Calculated properties

Task: estimate the r²SCAN+rVV10 result for the reaction Si-N + NH3 → Si-NH2 + H-N of one molecule with one Si-N bond in a-SiCN:H with 39 at.% H (modeled as Si36N22C28H54) (at one 1.77 Å bond picked for a low transition state, with the attacked Si bonded to 3 N and 1 C, and the leaving N to 3 Si at angles of 118° and 122° to the bond, with the molecule beside it, before it reacts) (remark: the glass is a bond-switching model).
Answer: Bader charge on the attacked Si atom 3.03 e, net atomic charge of the leaving N from Bader analysis -2.31 e, Bader charge on the N atom of the molecule -1.19 e and Bader effective charge of the H atom that undergoes transfer 0.39 e

Q: What does r²SCAN+rVV10 give for the reaction Si-CH3 + HCl → Si-Cl + CH4 of one molecule with one Si-CH3 bond in porous OSG (SiCOH) with CH3/Si = 2/3 (Si27C18O45H54 cell) (for a single bond of 1.83 Å chosen as representative, the attacked Si having 3 O and 1 C nearest neighbours and the leaving C having 3 H and 1 Si at 110°, 110° and 112° to the bond, before the molecule is introduced) (remark: the glass is a bond-switching model)?
A: The Bader charge on the attacked Si atom is 3.16 e and the net atomic charge of the leaving C from Bader analysis is -0.74 e.